{"formula": "Ti2Rh", "sg": "I4/mmm", "xc": "TM", "density of states within about 0.4 eV of the Fermi level [states/eV per atom]": 0.614}